Compound; Space group; System; Theory; Result
Pb5SnS4Se2; P2/m, #10; neutral vacancy on the Se sublattice (V(Se)) (site 1 of 2), 24-atom cell; DFT (r2SCAN); "mean outward shift of the defect site's first shell of neighbours -0.100 Å; largest shift of a host atom 0.134 Å"
MoGe; P213, #198; -; MACE-MPA-0 (machine-learned potential); volume 15.7 Å³ per atom
C40 niobium disilicide(0001) surface; P6422, #181; 6.6 Å film; DFT (r2SCAN); "mean distance to the nearest neighbour 2.588 Å; distance between the film's outermost nuclei 4.465 Å; shortest distance between two atoms 2.564 Å"
InHF2; P4/mmm, #123; O at the F position (O(F)), 12.5% O; DFT-PBE; net spin moment of the cell 1 μB